Simulation summary

PBEsol run on Sc2PdCu2, (110) film, about 12 Å thick (on the ordered crystal's own axes) finished: density of states within about 0.2 eV of the Fermi level = 0.599 states/eV per atom
HSE12s run on AuCoSn4, (10-10) surface slab, film thickness ~8 Å, {211}-oriented with respect to the parent cubic axes, Bi in place of the outermost Sn (remark: doubtful: a label or description may not fit the structure that was computed) finished: density of states within about 0.2 eV of the Fermi level = 0.389 states/eV per atom
LDA run on Al3Co(0001) surface (space group P6_3/mmc, hexagonal), film thickness 11.2 Å finished: density of states within about 0.2 eV of the Fermi level = 0.591 states/eV per atom
PBEsol run on GaTi3Zn2(110) surface (space group P4/mmm, tetragonal), film thickness 5.9 Å finished: density of states within about 0.2 eV of the Fermi level = 1.266 states/eV per atom
r2SCAN+D3(BJ) run on Mo2NbS10Ta2 (space group Cm, monoclinic), two-dimensional crystal, number of layers: 2 finished: density of states within about 0.2 eV of the Fermi level = 0.370 states/eV per atom
vdW-DF-cx run on CaIr2B2 (space group Fddd), (010) surface, 9.2 Å film finished: density of states within about 0.2 eV of the Fermi level = 0.405 states/eV per atom
PBEsol run on Ag6Au5Ga, (001) surface slab, ~12 Å thick ({110} of the parent tetragonal lattice), outermost Ag replaced by In (remark: doubtful) finished: density of states within about 0.2 eV of the Fermi level = 0.360 states/eV per atom
v2-sregTM run on Ir2V(001) surface (space group I4_1/amd, tetragonal), film thickness 11.5 Å finished: density of states within about 0.2 eV of the Fermi level = 0.929 states/eV per atom, spin polarisation near the Fermi level = 12.64 %, largest spin moment on one atom = 0.444 μB
AM05 run on CoGe2Ni(010) surface (space group Pmn2_1, orthorhombic), film thickness 5.3 Å finished: density of states within about 0.2 eV of the Fermi level = 1.010 states/eV per atom
r2SCAN run on TaCu2 (space group P6/mmm), (11-20) surface, 4.2 Å film finished: density of states within about 0.2 eV of the Fermi level = 1.105 states/eV per atom
r2SCAN+rVV10 run on Ta4MoVC6 (space group C2/m), (110) surface, 8.8 Å film finished: density of states within about 0.2 eV of the Fermi level = 0.464 states/eV per atom
HSE06 run on Ag3Pd4, (101) surface slab, ≈8-Å-thick layer, film plane {771} in the underlying cubic frame finished: density of states within about 0.2 eV of the Fermi level = 0.401 states/eV per atom